Simulation summary

Compound, Space group, Method, Remark, Magnetic moment [μB per atom]
AsCu5Pt6, "Immm, no. 71", r²SCAN, -, 0.00
La2MoO6, "I41/acd, no. 142", r2SCAN+rVV10, -, 0.00
Ba3In5Li2, "P4/mbm, no. 127", r²SCAN, -, 0.00
STi2, "Pnnm, no. 58", r²SCAN, -, 0.00
HfN3Zr2, "P-3m1, no. 164", GGA-PBEsol, -, 0.00
C5Ti8, "R-3m, no. 166", r²SCAN, -, 0.00
CuGaTe4Zn2, "I-4, no. 82", r²SCAN, -, 0.00
Cu2ErIn, "Fm-3m, no. 225", r²SCAN, 4f moments left out, 0.00
AsS4Sc5, "Immm, no. 71", r²SCAN, -, 0.00
spinel CdGa2O4, "Fd-3m, no. 227", HSE, -, 0.00
Bi7WSb24S48, Cm, r2SCAN+rVV10, the magnetic order is undecided, 0.04
double perovskite LaMgNaO6Te, -, r2SCAN+rVV10, -, 0.00